At the DFT-HSE06 level, Cd2ZnTeO6 (space group P21/c) shows a calculated direct gap Eg^dir of 2.78 eV.
At the r²SCAN+rVV10 level, MgGa₂GeO₆ (space group R3) shows an effective mass of electrons of 0.31 m_e.
According to VASP (PBEsol), a crystal of ZnTe grown at anion share 1 and a temperature of 700 °C, with lithium doping of 10^19 per cm³ has a log10 of the hole concentration in cm⁻³ of 19.11, an acceptor ionization energy of 0.0447 eV, a log10 of the solubility limit in cm⁻³ of 20.54 and a dopant supersaturation of -0.468 eV.
At the learned potential, on a structure that it relaxed and DFT didn't level, the (130) face of V₃GeN (space group Cmcm) shows a MLIP adsorption energy E_ads of N at the MLIP-relaxed geometry of -0.83 eV.